Q: What does r²SCAN+U give for Ti3Na2Cl8 [#12]?
A: The E_form is -1.9 eV atom⁻¹.